Relaxed structures from a DFT study of the reaction AsH3(g) → AsH2* + H* (dissociative adsorption) at the two atoms of one dimer (bare Ge and bare Ge) on clean Ge(001)-2×1, strained by −3.0% in its plane

They can include metastable forms and reference structures, such as a clean host or a free molecule. Learned potentials proposed many of the starting structures, and made any amorphous part.

A slab (AsGe112H35), relaxed in r2SCAN+rVV10 with the first 64 atoms held:
148
Lattice="15.5209 0 0 0 15.5209 0 0 0 25" pbc="T T F"
H 1.94 0.792 6
H 5.82 0.792 6
H 9.701 0.792 6
H 13.581 0.792 6
H 1.94 3.088 6
H 5.82 3.088 6
H 9.701 3.088 6
H 13.581 3.088 6
H 1.94 4.672 6
H 5.82 4.672 6
H 9.701 4.672 6
H 13.581 4.672 6
H 1.94 6.968 6
H 5.82 6.968 6
H 9.701 6.968 6
H 13.581 6.968 6
H 1.94 8.552 6
H 5.82 8.552 6
H 9.701 8.552 6
H 13.581 8.552 6
H 1.94 10.849 6
H 5.82 10.849 6
H 9.701 10.849 6
H 13.581 10.849 6
H 1.94 12.433 6
H 5.82 12.433 6
H 9.701 12.433 6
H 13.581 12.433 6
H 1.94 14.729 6
H 5.82 14.729 6
H 9.701 14.729 6
H 13.581 14.729 6
Ge 1.94 1.94 7.026
Ge 5.82 1.94 7.026
Ge 9.701 1.94 7.026
Ge 13.581 1.94 7.026
Ge 1.94 5.82 7.026
Ge 5.82 5.82 7.026
Ge 9.701 5.82 7.026
Ge 13.581 5.82 7.026
Ge 1.94 9.701 7.026
Ge 5.82 9.701 7.026
Ge 9.701 9.701 7.026
Ge 13.581 9.701 7.026
Ge 1.94 13.581 7.026
Ge 5.82 13.581 7.026
Ge 9.701 13.581 7.026
Ge 13.581 13.581 7.026
Ge 0 1.94 8.47
Ge 3.88 1.94 8.47
Ge 7.76 1.94 8.47
Ge 11.641 1.94 8.47
Ge 0 5.82 8.47
Ge 3.88 5.82 8.47
Ge 7.76 5.82 8.47
Ge 11.641 5.82 8.47
Ge 0 9.701 8.47
Ge 3.88 9.701 8.47
Ge 7.76 9.701 8.47
Ge 11.641 9.701 8.47
Ge 0 13.581 8.47
Ge 3.88 13.581 8.47
Ge 7.76 13.581 8.47
Ge 11.641 13.581 8.47
Ge 3.921 0 9.908
Ge 7.727 0 9.909
Ge 11.673 -0.001 9.915
Ge 15.487 0 9.915
Ge 3.914 3.88 9.916
Ge 7.722 3.877 9.909
Ge 11.673 3.88 9.908
Ge 15.482 3.88 9.906
Ge 3.923 7.76 9.908
Ge 7.727 7.76 9.905
Ge 11.676 7.76 9.912
Ge 15.49 7.761 9.914
Ge 3.915 11.64 9.916
Ge 7.722 11.644 9.91
Ge 11.673 11.641 9.908
Ge 15.482 11.641 9.906
Ge 1.948 0.001 11.273
Ge 9.696 -0.001 11.281
Ge 1.932 3.88 11.274
Ge 9.695 3.88 11.27
Ge 1.951 7.761 11.274
Ge 9.696 7.76 11.271
Ge 1.932 11.64 11.274
Ge 9.696 11.642 11.27
Ge 5.825 0 11.431
Ge 13.581 0 11.442
Ge 5.823 3.882 11.444
Ge 13.579 3.881 11.426
Ge 5.827 7.76 11.427
Ge 13.585 7.76 11.438
Ge 5.823 11.638 11.444
Ge 13.579 11.64 11.426
Ge 1.943 1.941 12.699
Ge 9.703 1.944 12.7
Ge 1.95 5.821 12.699
Ge 9.706 5.813 12.684
Ge 1.949 9.7 12.701
Ge 9.705 9.707 12.682
Ge 1.943 13.581 12.697
Ge 9.703 13.578 12.703
Ge 5.829 1.939 12.922
Ge 13.581 1.943 12.919
Ge 5.842 5.825 12.923
Ge 13.585 5.818 12.917
Ge 5.842 9.696 12.922
Ge 13.583 9.702 12.917
Ge 5.828 13.582 12.922
Ge 13.582 13.577 12.919
Ge 3.818 1.801 14.3
Ge 7.836 1.803 14.311
Ge 0.068 2.078 14.301
Ge 11.577 2.08 14.306
Ge 0.072 5.68 14.302
Ge 11.555 5.68 14.258
Ge 3.827 5.961 14.301
Ge 7.853 5.976 14.307
Ge 7.854 9.544 14.306
Ge 3.828 9.563 14.301
Ge 0.069 9.838 14.303
Ge 11.552 9.842 14.257
Ge 0.071 13.44 14.301
Ge 11.579 13.441 14.308
Ge 3.816 13.723 14.3
Ge 7.834 13.716 14.312
Ge 0.976 -0.001 15.121
Ge 10.669 0 15.128
Ge 2.917 3.883 15.121
Ge 8.746 3.887 15.119
Ge 0.984 7.759 15.114
Ge 2.917 11.641 15.121
Ge 8.744 11.633 15.12
Ge 10.779 7.761 15.271
Ge 3.345 0.002 15.971
Ge 8.299 -0.001 15.976
Ge 0.545 3.878 15.969
Ge 11.117 3.898 15.954
Ge 3.35 7.762 15.968
Ge 8.315 7.76 16.004
Ge 0.545 11.64 15.969
Ge 11.116 11.624 15.954
H 13.599 7.778 17.295
As 12.103 7.766 17.434
H 11.954 6.619 18.39
H 11.935 8.912 18.389
